Relaxed structures from a DFT study of As on P's site at the P core of the 90° Shockley partial in InP (F-43m)

They can include metastable forms and reference structures, such as a clean host or a free molecule. Learned potentials proposed many of the starting structures, and made any amorphous part.

The defect in the dipole's cell (AsIn288P287, charge -2), relaxed in r2SCAN:
576
Lattice="20.4103 -20.5032 0.021 22.9027 20.5032 -0.0398 0 0 16.707" pbc="T T T"
P 21.24 -17.517 0.047
In 23.63 -16.654 0.033
P 16.287 -14.087 0.034
P 23.521 -14.094 0.016
In 18.704 -13.237 0.026
P 11.414 -10.666 0.038
P 18.677 -10.673 0.014
In 13.84 -9.802 0.013
In 21.091 -9.821 0.004
In 8.95 -6.369 0.028
In 30.711 -6.429 -0.005
P 37.699 -3.922 0.02
P 8.853 -3.813 0.029
In 3.974 -2.985 0.037
P 39.784 -0.448 0.007
In 8.193 0.404 0.045
P 36.91 2.936 0.043
In 39.315 3.852 0.021
P 17.443 6.449 -0.013
P 24.596 6.425 -0.016
P 31.879 6.371 0.035
In 34.31 7.248 0.012
In 19.833 7.293 -0.015
In 27.02 7.268 -0.009
P 19.838 9.843 -0.001
P 27.051 9.83 -0.003
In 15.044 10.638 0.008
In 22.237 10.694 -0.005
In 29.472 10.685 0.008
P 22.186 13.247 0.006
P 29.438 13.248 -0.003
In 17.395 14.04 0
In 24.59 14.1 0
P 24.468 16.654 0.004
In 19.646 17.497 0.006
P 3.591 -0.443 0.112
In 1.181 0.435 0.084
In 31.85 3.79 0.113
P 15.008 13.181 0.053
In 33.206 -3.091 0.23
In 14.546 0.594 0.191
P 33.951 -0.628 0.855
In 12.06 0.594 1.465
P 35.979 -0.623 1.822
P 12.751 -3.72 1.935
P 29.996 -0.495 1.916
In 12.67 -6.299 2.04
P 27.216 -3.864 2.04
In 29.617 -3.039 2.041
P 22.934 -0.425 2.037
In 25.378 0.447 1.956
P 11.43 3.037 2.013
P 25.697 2.994 2.042
In 28.155 3.82 2.049
In 6.764 3.897 2.042
In 13.791 3.942 2.039
In 9.07 7.28 2.025
P 17.642 -17.508 2.142
In 20.046 -16.649 2.133
P 19.917 -14.093 2.113
P 27.088 -14.061 2.069
In 15.027 -13.274 2.12
In 22.321 -13.241 2.102
P 15.033 -10.689 2.108
P 22.285 -10.683 2.09
P 29.449 -10.684 2.066
In 31.862 -9.903 2.07
In 10.214 -9.763 2.13
In 17.458 -9.828 2.103
In 24.685 -9.82 2.083
P 31.844 -7.371 2.066
P 17.511 -7.259 2.102
P 24.716 -7.266 2.073
P 10.23 -7.176 2.116
In 19.937 -6.405 2.087
In 27.118 -6.421 2.063
P 5.231 -3.821 2.136
P 20.088 -3.843 2.085
In 36.517 -3.131 2.124
In 22.512 -2.966 2.057
In 15.276 -2.928 2.059
P 15.905 -0.442 2.113
In 18.275 0.431 2.099
In 40.862 0.442 2.119
P 4.404 2.976 2.096
P 18.506 2.988 2.072
In 35.545 3.707 2.1
In 20.898 3.863 2.072
P 35.505 6.313 2.09
P 21.002 6.421 2.079
P 28.24 6.392 2.071
P 13.845 6.474 2.069
In 16.249 7.269 2.078
In 23.406 7.282 2.079
In 30.673 7.252 2.123
P 16.246 9.811 2.094
P 23.435 9.841 2.088
P 30.701 9.832 2.1
In 18.633 10.677 2.092
In 25.847 10.696 2.089
P 18.578 13.226 2.108
P 25.813 13.257 2.093
In 20.966 14.092 2.095
In 28.229 14.123 2.094
P 20.835 16.644 2.102
In 23.223 17.509 2.087
P 22.863 20.058 2.095
In 34.23 -6.551 2.193
In 7.652 -2.92 2.16
In 4.816 0.432 2.175
P 33.021 2.883 2.226
P 34.17 -4.023 2.349
P 7.265 -0.379 2.272
In 32.31 0.404 2.52
P 12.323 -0.421 3.856
In 28.813 0.419 3.977
P 30.623 -4.089 4.109
P 23.667 -3.849 4.143
In 26.072 -2.987 4.122
In 11.645 -2.886 4.096
P 26.423 -0.441 4.094
P 39.566 -0.438 4.124
In 37.071 0.404 4.127
P 14.926 2.974 4.114
In 10.274 3.935 4.114
In 24.505 3.854 4.141
P 10.262 6.475 4.114
P 21.237 -17.522 4.219
In 23.633 -16.664 4.206
P 16.272 -14.11 4.205
P 23.507 -14.109 4.19
In 18.691 -13.254 4.198
In 25.901 -13.255 4.175
P 11.418 -10.683 4.208
P 18.671 -10.691 4.186
P 25.85 -10.704 4.169
In 28.248 -9.878 4.158
In 13.831 -9.773 4.188
In 21.084 -9.835 4.178
P 21.13 -7.276 4.169
P 28.237 -7.34 4.153
P 13.858 -7.186 4.161
In 30.654 -6.606 4.159
In 16.307 -6.367 4.187
In 23.535 -6.405 4.157
In 9.032 -6.242 4.21
P 16.427 -3.803 4.189
P 9.071 -3.636 4.216
In 3.937 -2.992 4.211
In 18.894 -2.964 4.169
P 3.546 -0.448 4.203
P 19.358 -0.432 4.224
In 1.134 0.427 4.206
In 14.718 0.401 4.19
In 21.789 0.439 4.161
P 29.348 2.941 4.151
P 22.084 2.991 4.152
P 36.846 2.962 4.177
P 7.885 3.101 4.151
In 17.313 3.838 4.153
In 39.281 3.827 4.171
P 17.408 6.396 4.169
P 24.617 6.418 4.158
P 31.871 6.363 4.227
In 34.309 7.228 4.184
In 12.658 7.285 4.157
In 19.801 7.265 4.168
In 27.04 7.274 4.162
P 12.643 9.82 4.156
P 19.82 9.821 4.182
P 27.081 9.845 4.17
In 15.053 10.612 4.194
In 22.218 10.685 4.176
In 29.502 10.731 4.185
P 15.024 13.142 4.24
P 22.167 13.24 4.185
P 29.51 13.312 4.176
In 17.38 14.072 4.202
In 24.57 14.095 4.178
P 24.437 16.649 4.179
In 19.615 17.525 4.178
P 37.67 -3.881 4.252
In 31.843 3.782 4.299
In 32.92 -3.148 4.411
In 8.378 0.586 4.399
P 32.198 -0.658 4.923
In 10.859 0.589 5.662
P 30.159 -0.67 5.855
P 29.445 -10.693 6.248
P 24.689 -7.284 6.249
In 27.093 -6.46 6.243
P 20.097 -3.85 6.246
P 27.153 -3.908 6.22
In 29.554 -3.161 6.182
In 22.522 -2.978 6.241
P 22.947 -0.44 6.244
In 40.779 0.422 6.24
In 25.358 0.452 6.225
P 11.441 3.038 6.179
P 18.483 2.98 6.245
P 25.69 2.998 6.236
In 20.889 3.845 6.237
In 28.139 3.839 6.227
In 13.829 3.862 6.218
P 13.84 6.416 6.23
P 20.999 6.406 6.25
In 9.068 7.269 6.214
In 23.405 7.268 6.244
P 22.834 20.074 6.241
P 17.596 -17.52 6.305
In 20.01 -16.67 6.299
P 19.897 -14.109 6.289
P 27.084 -14.073 6.276
In 22.304 -13.258 6.278
In 15.064 -13.236 6.296
P 15.049 -10.663 6.271
P 22.268 -10.698 6.269
In 31.851 -9.887 6.269
In 10.22 -9.778 6.3
In 17.473 -9.821 6.274
In 24.667 -9.837 6.254
P 31.83 -7.357 6.272
P 17.524 -7.259 6.26
P 10.232 -7.187 6.294
In 34.223 -6.53 6.334
In 19.947 -6.407 6.258
In 12.67 -6.304 6.274
P 5.206 -3.848 6.285
P 12.742 -3.719 6.276
In 36.442 -2.989 6.324
In 7.616 -2.925 6.28
In 15.246 -2.912 6.3
P 36.051 -0.454 6.256
P 7.005 -0.437 6.325
In 4.637 0.42 6.319
In 18.12 0.434 6.299
P 4.391 2.978 6.278
In 35.631 3.818 6.308
In 6.762 3.882 6.266
P 28.237 6.405 6.255
P 35.552 6.392 6.274
In 16.232 7.257 6.261
In 30.671 7.258 6.307
P 16.239 9.803 6.288
P 23.432 9.828 6.257
P 30.701 9.836 6.277
In 18.624 10.682 6.269
In 25.844 10.68 6.257
P 18.569 13.233 6.292
P 25.803 13.239 6.259
In 20.954 14.109 6.269
In 28.216 14.103 6.256
P 20.817 16.663 6.272
In 23.206 17.525 6.262
P 34.146 -4.011 6.422
P 15.659 -0.376 6.414
P 33.193 2.966 6.365
In 33.624 0.45 6.696
P 10.582 -0.439 8.034
In 29.176 0.398 8.138
P 26.652 -0.441 8.225
In 25.888 -13.217 8.348
P 25.854 -10.673 8.344
In 28.257 -9.852 8.335
P 28.256 -7.31 8.335
P 13.892 -7.235 8.338
In 23.538 -6.402 8.343
P 30.654 -3.967 8.314
P 16.481 -3.844 8.344
P 23.685 -3.841 8.331
In 18.926 -2.986 8.342
In 26.097 -2.964 8.316
In 11.271 -2.908 8.268
P 19.363 -0.452 8.334
In 21.768 0.441 8.314
P 7.941 2.979 8.332
P 22.07 2.99 8.328
P 29.405 2.953 8.282
P 15.006 3.108 8.33
In 10.299 3.894 8.277
In 17.379 3.908 8.339
In 24.49 3.861 8.321
P 10.259 6.44 8.297
P 17.443 6.45 8.348
P 24.601 6.418 8.338
In 12.66 7.254 8.317
In 19.832 7.295 8.339
In 27.025 7.259 8.346
P 12.649 9.792 8.324
In 22.234 10.701 8.345
P 22.179 13.254 8.35
In 24.583 14.106 8.346
P 24.457 16.66 8.34
P 21.222 -17.526 8.385
In 23.615 -16.666 8.38
P 16.275 -14.105 8.388
P 23.506 -14.108 8.366
In 18.69 -13.249 8.381
P 11.418 -10.682 8.393
P 18.669 -10.683 8.368
In 13.84 -9.809 8.368
In 21.083 -9.829 8.359
P 21.129 -7.267 8.352
In 30.656 -6.498 8.352
In 8.951 -6.371 8.383
In 16.33 -6.399 8.354
P 37.63 -3.853 8.415
P 8.854 -3.816 8.383
In 3.964 -2.981 8.38
P 3.551 -0.443 8.439
P 39.67 -0.435 8.355
In 37.191 0.339 8.444
In 1.125 0.422 8.382
In 8.195 0.404 8.398
P 36.863 2.927 8.38
In 31.891 3.762 8.437
In 39.267 3.827 8.367
P 31.887 6.352 8.389
In 34.318 7.227 8.378
P 19.837 9.844 8.352
P 27.054 9.823 8.35
In 15.039 10.652 8.372
In 29.473 10.682 8.367
P 14.988 13.193 8.422
P 29.44 13.245 8.352
In 17.354 14.106 8.37
In 19.591 17.523 8.36
In 33.003 -3.065 8.494
In 14.545 0.596 8.545
P 33.657 -0.708 8.874
In 12.06 0.596 9.819
P 12.752 -3.723 10.288
P 29.985 -0.511 10.348
In 25.403 0.434 10.314
P 27.088 -14.062 10.421
P 22.281 -10.689 10.444
P 29.454 -10.681 10.419
In 31.866 -9.886 10.427
In 24.679 -9.827 10.438
P 31.854 -7.356 10.421
P 24.706 -7.274 10.431
In 19.939 -6.405 10.442
In 27.107 -6.43 10.422
In 12.67 -6.302 10.392
P 27.196 -3.877 10.411
P 20.094 -3.844 10.442
In 22.52 -2.967 10.417
In 29.595 -3.044 10.409
In 15.277 -2.929 10.41
P 22.95 -0.428 10.393
In 18.276 0.428 10.447
In 40.868 0.429 10.431
P 4.399 2.975 10.442
P 11.43 3.039 10.369
P 18.508 2.985 10.425
P 25.707 2.985 10.393
In 28.168 3.805 10.39
In 6.76 3.895 10.393
In 13.79 3.946 10.395
In 20.9 3.86 10.421
P 21.004 6.417 10.428
P 28.248 6.381 10.422
P 13.844 6.478 10.425
In 9.071 7.283 10.379
In 16.246 7.278 10.435
In 23.407 7.283 10.427
P 23.435 9.842 10.435
In 18.629 10.689 10.438
In 25.847 10.699 10.437
P 18.573 13.236 10.442
P 25.81 13.259 10.438
In 20.96 14.1 10.438
In 28.226 14.126 10.443
P 20.832 16.648 10.43
In 23.217 17.511 10.426
P 22.874 20.058 10.424
P 17.628 -17.516 10.48
In 20.029 -16.659 10.475
P 19.915 -14.099 10.463
In 15.025 -13.282 10.479
In 22.317 -13.247 10.454
P 15.035 -10.694 10.463
In 10.217 -9.771 10.483
In 17.459 -9.829 10.458
P 17.513 -7.259 10.456
P 10.231 -7.182 10.469
In 34.22 -6.443 10.542
P 5.225 -3.818 10.48
In 7.647 -2.917 10.508
In 36.482 -2.878 10.51
P 15.906 -0.443 10.464
In 4.796 0.429 10.504
In 35.577 3.655 10.496
P 35.515 6.284 10.455
In 30.684 7.234 10.478
P 16.243 9.82 10.453
P 30.705 9.819 10.454
P 34.151 -3.916 10.624
P 7.25 -0.378 10.616
P 36.031 -0.398 10.558
P 33.052 2.836 10.55
In 32.398 0.313 10.776
P 12.322 -0.422 12.209
In 11.643 -2.886 12.447
In 28.817 0.42 12.372
In 37.425 0.41 12.447
P 23.512 -14.108 12.542
In 25.905 -13.252 12.527
P 18.683 -10.677 12.541
P 25.856 -10.7 12.523
In 28.254 -9.871 12.51
In 13.831 -9.773 12.538
In 21.093 -9.826 12.533
P 21.136 -7.268 12.526
P 28.247 -7.333 12.509
P 13.858 -7.186 12.514
In 30.661 -6.587 12.509
In 16.307 -6.366 12.539
In 23.54 -6.401 12.517
P 30.645 -4.072 12.473
P 37.705 -3.873 12.541
P 16.427 -3.802 12.541
P 23.674 -3.846 12.509
In 18.893 -2.964 12.521
In 26.081 -2.987 12.498
P 3.557 -0.446 12.549
P 26.425 -0.442 12.472
In 1.148 0.431 12.538
In 14.718 0.4 12.541
In 21.787 0.44 12.506
P 29.339 2.943 12.508
P 14.926 2.973 12.466
P 22.086 2.991 12.502
P 7.882 3.104 12.504
In 17.313 3.837 12.504
In 10.271 3.94 12.468
In 24.508 3.856 12.485
In 39.32 3.856 12.532
P 17.409 6.396 12.519
P 24.617 6.42 12.506
P 10.263 6.482 12.469
In 34.318 7.22 12.531
In 12.659 7.296 12.512
In 19.803 7.263 12.514
In 27.039 7.277 12.504
P 12.646 9.832 12.513
P 19.823 9.818 12.521
P 27.079 9.848 12.518
In 15.048 10.651 12.542
In 22.22 10.685 12.522
In 29.503 10.73 12.533
P 22.17 13.239 12.526
P 29.508 13.313 12.525
In 17.39 14.09 12.536
In 24.571 14.096 12.524
P 24.439 16.649 12.52
In 19.66 17.52 12.536
P 21.233 -17.52 12.565
In 23.63 -16.664 12.555
P 16.3 -14.085 12.561
In 18.711 -13.237 12.551
P 11.42 -10.687 12.563
In 9.029 -6.241 12.559
P 9.067 -3.634 12.566
In 3.938 -2.99 12.558
P 19.357 -0.432 12.575
P 39.845 -0.436 12.583
P 36.928 2.964 12.572
In 31.844 3.741 12.598
P 31.882 6.336 12.58
P 15.021 13.187 12.576
In 32.948 -3.116 12.729
In 8.368 0.587 12.745
P 32.288 -0.631 13.361
In 10.853 0.588 14.009
P 30.219 -0.634 14.242
In 29.61 -3.119 14.547
P 36.268 -0.479 14.547
P 11.438 3.037 14.53
P 19.918 -14.092 14.644
P 27.089 -14.065 14.63
In 15.082 -13.214 14.644
In 22.323 -13.244 14.633
P 22.284 -10.685 14.624
P 29.456 -10.677 14.602
P 15.056 -10.646 14.626
In 31.861 -9.864 14.625
In 10.217 -9.772 14.646
In 17.481 -9.81 14.627
In 24.683 -9.823 14.608
P 17.526 -7.251 14.614
P 24.711 -7.27 14.606
P 31.854 -7.327 14.623
P 10.229 -7.182 14.644
In 19.948 -6.401 14.612
In 27.116 -6.441 14.599
In 12.668 -6.302 14.625
P 27.205 -3.889 14.588
P 5.203 -3.846 14.637
P 20.093 -3.846 14.601
P 12.739 -3.717 14.628
In 22.515 -2.974 14.596
In 36.544 -3.024 14.631
In 7.614 -2.924 14.632
P 22.927 -0.434 14.599
In 18.117 0.435 14.649
In 25.329 0.465 14.572
In 40.973 0.455 14.649
P 4.388 2.983 14.631
P 18.484 2.98 14.596
P 25.684 3.008 14.588
In 20.889 3.847 14.586
In 6.761 3.887 14.62
In 13.827 3.861 14.57
In 28.129 3.862 14.569
P 13.84 6.415 14.581
P 20.998 6.408 14.6
P 28.231 6.422 14.605
P 35.57 6.421 14.634
In 9.073 7.281 14.569
In 16.232 7.26 14.607
In 23.404 7.271 14.593
In 30.671 7.254 14.644
P 16.24 9.807 14.625
P 23.431 9.83 14.608
P 30.701 9.834 14.626
In 18.632 10.667 14.612
In 25.843 10.682 14.607
P 18.589 13.214 14.615
P 25.801 13.242 14.61
In 20.974 14.091 14.623
In 28.214 14.105 14.606
P 20.856 16.642 14.626
In 23.24 17.517 14.623
P 22.971 20.073 14.638
P 17.637 -17.506 14.675
In 20.041 -16.651 14.661
In 34.246 -6.491 14.686
In 15.243 -2.912 14.651
P 7.003 -0.434 14.679
In 4.635 0.424 14.674
In 35.729 3.859 14.653
P 34.205 -3.952 14.765
P 15.658 -0.376 14.765
As 33.242 2.924 14.751
In 33.93 0.374 15.077
P 10.582 -0.438 16.385
In 29.118 0.436 16.455
In 11.27 -2.906 16.621
P 26.62 -0.426 16.572
In 37.38 0.388 16.629
P 29.375 2.98 16.638
In 10.298 3.894 16.629
P 10.259 6.44 16.649
In 25.903 -13.198 16.703
P 25.877 -10.649 16.699
In 28.283 -9.816 16.688
P 21.134 -7.26 16.705
P 28.307 -7.264 16.689
P 13.89 -7.23 16.691
In 16.328 -6.396 16.707
In 23.544 -6.396 16.694
P 30.793 -3.868 16.676
P 16.476 -3.842 16.698
P 23.688 -3.835 16.682
In 18.918 -2.983 16.695
In 26.099 -2.956 16.66
P 19.352 -0.449 16.688
In 21.752 0.449 16.668
P 7.939 2.98 16.685
P 22.065 2.997 16.682
P 15.006 3.106 16.681
In 17.38 3.907 16.689
In 24.485 3.87 16.673
In 12.661 7.252 16.668
P 12.652 9.791 16.674
